DFT results

a mean-field microkinetic model on r²SCAN+rVV10//rev-vdW-DF2 (worse than guessing on published processes) gives the Ir(CH2CHCHCH2)Cp/NH₃ thermal ALD process for Ir on Ir(211) (doses: 10 Pa for 2 s then 100 Pa for 10 s, with 5 s purges) (remark: this model missed its lab check; every site acts as a step edge in the model; the precursor already loosens a ligand as it lands; the model has no sink for the precursor's carbon, so any that stays limits growth; no growth of Ir, with solid C favoured; that may be false, as this functional puts deposition too far uphill) a net Ir deposition per ALD cycle at 200 °C of 0.021 atoms/nm².